Simulation summary

crystal & symmetry & functional & remark & E_f [eV/atom] \\
\hline
molybdenum phosphide & P6_3/mmc, no. 194 & PET-OMat-S (machine-learned potential) & - & -0.59 \\
MnZrO3 & R3c, no. 161 & PBE+U & - & -3.12 \\
Fe4RhCo3 & P4/mmm, no. 123 & PBEsol & - & 0.01 \\
CaMn2SbBi & P3m1, no. 156 & PET-OMat-S (machine-learned potential) & - & -0.08 \\
Ti2NiSi6 & Immm & r2SCAN & doubtful: it includes the strain energy of another functional's geometry & -0.27 \\
CeIrAs & P63/mmc & PBEsol & - & -0.98 \\
Mg4Tb2Fe3Al5 & Ama2, no. 40 & PBE & - & -0.11 \\
Mn3Al & I4/mmm, no. 139 & revPBE & - & -0.20 \\